Simulation summary

At the r2SCAN level, Heusler YPd2In shows a ΔH_f of -0.87 eV per atom.

According to HSE06, a (010)-oriented Sr2ScGaTe5 surface in Cmc21, no. 36 (terminated by half a layer of Te over Te, from the bulk band edges) has an E_vac − E_CBM of 4.46 eV.